Calculated properties

Task: estimate the RPBE ΔSCF on r²SCAN+rVV10 geometries result for a surface Ir atom (bonded to 9 Ir, and to N of the adsorbate; 1.1 Å below the adsorbate-free surface's top heavy atom) beside reacted SiMe3(NMe2) (split into C4H12NSi (on Ir and O) and CH3 (on O)) on Ir(111)-(2×2) with 0.25 ML of O in fcc sites (coverage 0.98 per nm²) (remark: its lab check passed, but had no case like this; other products may be lower).
Answer: Ir 4f7/2 BE (vs. EF, one-point calibration to experiment) 60.39 eV and ΔEB(Ir 4f7/2) relative to the substrate line -0.42 eV